DFT results

WNi4 [R-3m], on the lattice of WPd4 | PET-OMat-S (machine-learned potential) (remark: without LO-TO splitting) | highest phonon wavenumber at q = 0 (without LO–TO splitting) 145 cm⁻¹